Calculated properties

crystal & system & theory & remark & largest harmonic wavenumber of the hydrogen vibrations [cm^-1] & net atomic charge of H from Bader analysis [e] \\
\hline
interstitial H in amorphous In-Zn-O with an In/Zn atomic ratio of 1/1 & charge -1, with H bonded to Zn at 1.64 Å, In at 1.93 Å, Zn at 2.19 Å, and 2.57 Å from the nearest O & r2SCAN & a learned potential made the glass; this method's wavenumbers just missed their lab check & 1569 & -0.44 \\